DFT results

HSE06 gives ordered Ti3Sn2W1.5Mo0.5O16 (#1) a calculated band gap of 3.56 eV.
r2SCAN+rVV10 predicts that TiNb3S6 (P63/mcm) has an energy of formation of -1.48 eV per atom.
r²SCAN gives Gd16Si8O37 (P1) a bulk modulus of 121 GPa.
r2SCAN+rVV10 predicts that Sc4MgSb4Te (#71) has a bulk modulus of 66 GPa.
HSE06 gives NaAlGeO4 (I-4) a net moment of 0.00 μB per atom.
r²SCAN predicts that Nb3V9Au6C8 (#143) has a density of 10.30 g/cm³, a cohesive energy of 5.97 eV/atom and a states at Fermi level of 0.549 per eV per atom.
derived from the study of a defect (r2SCAN, against HSE06's band edges), and from the study of self-trapping (r2SCAN, with the carrier's self-interaction removed) gives zinc orthotitanate (#122) a cost of replacing a hole by a proton of -1.82 eV.
HSE06 gives Ge2SiO6 (C2/m) a calculated least direct gap of 5.39 eV.